[r²SCAN] dicalcium magnesium disilicate in P2₁/c: ΔE_f = -3.22 eV per atom [measured: Ca2MgSi2O7 (akermanite, P-421m): formation enthalpy = -3865.6 kJ/mol (298 K, calorimetry)]
[r²SCAN] BaNi₂Zn in Pmma: ΔE_f = -0.12 eV per atom
[r²SCAN] YPtSn₃ in Cmmm: ΔE_f = -0.59 eV per atom
[r2SCAN+U] MnV(P₂O₇)₂ in P1: ΔE_f = -2.34 eV per atom
[r²SCAN] La5Si2Sb in I4/mcm: ΔE_f = -0.85 eV per atom
[r2SCAN+rVV10] La₄P₃ in I4̄3d: ΔE_f = -1.55 eV per atom
[r²SCAN] CaAgO₂ in Pmma: ΔE_f = -1.73 eV per atom
[r²SCAN] W₂Rh₉Pt in P4/mmm: ΔE_f = -0.20 eV per atom
[r²SCAN] BaMg3Zn in P21/m: ΔE_f = -0.07 eV per atom
[r²SCAN] ZrTi₂Rh in Immm: ΔE_f = -0.43 eV per atom
[r2SCAN+rVV10] ZrSnBr6 in C2/m: ΔE_f = -1.27 eV per atom
[r²SCAN] SrGdCuSe₂S in Cmcm: ΔE_f = -1.83 eV per atom